We ran PET-OMAD-S (machine-learned potential) on HfZrZn2 [P4/mmm] and found that its formation energy is -0.27 eV/atom.